[DFT-r2SCAN] aluminum (Fm-3m), relaxed [100] tensile loading at a fixed hydrostatic pressure of 4 GPa, with the pressurized crystal as the stress and strain reference (remark: past the first instability in r2SCAN): stiffness of the softest long-wavelength acoustic mode at a tensile strain of 20% = 5.7 GPa, stiffness of the softest long-wavelength acoustic mode at a tensile strain of 22.5% = 1.6 GPa, stiffness of the softest long-wavelength acoustic mode at a tensile strain of 25% = -1.4 GPa, stiffness of the softest long-wavelength acoustic mode at a tensile strain of 27.5% = -4.4 GPa
[ωB97M-V//ωB97X-D3(BJ)] gaseous GeCl3, name: trichlorogermyl radical: Cl 3p contribution to the orbital from which the electron is removed in vertical ionisation = 47 %, Ge 4p contribution to the orbital from which the electron is removed in vertical ionisation = 25 %, Ge 4s contribution to the orbital from which the electron is removed in vertical ionisation = 24 %, √⟨r²⟩ of the orbital emptied upon vertical ionization = 2.0 Å
[RPBE//rev-vdW-DF2] the reaction CCHCHCHC* → CHCHC* + CHC* on Si-terminated TaSi2(10-12) (remark: the surface itself rearranges): forward activation barrier from the adsorbed reactant = 0.92 eV
[DFT-r2SCAN] amorphous oxide with a metal composition of In:Ga:Zn = 1:3:2, Ga atom (bonded to 4 O; 3.13 Å from the defect) at interstitial H (charge -1; as a hydroxyl; nearest metals Zn at 2.4 Å, Zn at 2.5 Å, Zn at 2.8 Å, In at 2.9 Å and Ga at 2.9 Å) (remark: such values missed their lab check; a learned potential made the glass; metals trap two of the electrons, and in HSE06 such forms are almost never as stable as charge +1): ⁷¹Ga C_Q = -12.4 MHz, quadrupolar asymmetry parameter ηQ = 0.26
[RPBE//rev-vdW-DF2] H-transfer step from adsorbed Ru(C2H5) to the Ru(10-11) surface, Ru(C2H5)* → Ru(C2H4)* + H* (remark: this method puts whole depositions too far uphill): ΔEr (each adsorbed species calculated separately) = -0.10 eV
[r2SCAN-D4//PBE0-D3(BJ)] gas-phase reaction CoCl2 → CoCl + Cl: bond strength as the dissociation enthalpy at T = 298 K = 425.8 kJ/mol
[PBEsol + Boltzmann transport with a constant mean free path] C15 YIr2, after r2SCAN structural relaxation (remark: the same calculation in r2SCAN missed its lab check; the mean Hall coefficient's sign depends on the scattering that is assumed): weak-field ordinary Hall coefficient at 295 K = 5.14 ×10⁻¹⁰ m³/C
[r2SCAN+rVV10] hexagonal wurtzite Al0.75Sc0.25N with a cation-site Mg fraction of 4.17% and an anion-site O fraction of 4.17%, fully relaxed, single Al34Sc12Mg2N46O2 SQS (remark: this method missed its lab check): kt2 (electromechanical coupling) = 17.7 %
[scalar-relativistic r2SCAN] an isolated pair of neutral S and Fe atoms, lowest electronic state found: relative energy E_rel of the second-lowest vs. the lowest electronic configuration found at 0.4 Å = 0.38 eV, relative energy E_rel of the second-lowest vs. the lowest electronic configuration found at 0.45 Å = 0.48 eV, relative energy E_rel of the second-lowest vs. the lowest electronic configuration found at 0.7 Å = 0.28 eV, relative energy E_rel of the second-lowest vs. the lowest electronic configuration found at 1 Å = 0.79 eV, relative energy E_rel of the second-lowest vs. the lowest electronic configuration found at 1.1 Å = 0.48 eV, relative energy E_rel of the second-lowest vs. the lowest electronic configuration found at 1.2 Å = 0.36 eV
[DFT-PBEsol] Al at the fcc Cu Σ17(410)[001] symmetric tilt grain boundary, 1 solute atom per 0.79 nm² (remark: only its sign in r2SCAN was checked against measurements): change in ideal work of separation per segregant atom, Rice-Wang thermodynamic model, segregant remaining at its as-fractured site (negative if embrittling) = 0.13 eV
[rev-vdW-DF2] reaction TiBr4* → TiBr3* + Br* on Si-terminated C54-TiSi2(111) precovered with 8.8 Br per nm², A = 1.36 nm² (remark: the layer has a lower arrangement that the search missed; the barrier may be too high, as the path starts above the reactants' lowest state; the surface itself rearranges; the layer rearranges into a higher form than its reference, and a lower one may exist; the search may have missed a lower arrangement of the layer; may include a further rebuilding of the surface; the layer is metastable; DFT didn't follow the whole path): breaking Ti-Br bond distance at the TS = 2.45 Å, magnitude of the TS imaginary frequency with the slab atoms held fixed = 33 1/cm, net adsorbate charge at the transition state from Bader analysis = -0.15 e, zero-point energy correction to the forward activation energy = -0.01 eV
[B2GP-PLYP-D3(BJ)//ωB97X-D3(BJ)] the gas-phase dissociative electron attachment e⁻ + AsOF3 → AsF3⁻ + O (remark: not checked against measurements): thermodynamic threshold energy at 0 K = 2.10 eV